gas-phase reaction Si(iBu)4 → Si(iBu)3 + iBu by ωB97M(2)//PBE0-D3(BJ) => bond dissociation enthalpy at 298 K 374.4 kJ/mol
gas-phase reaction LaCp2Me → LaCp2 + Me by ωB97M(2)//PBE0-D3(BJ) (remark: not checked against measurements) => bond dissociation enthalpy at 298 K 262.4 kJ/mol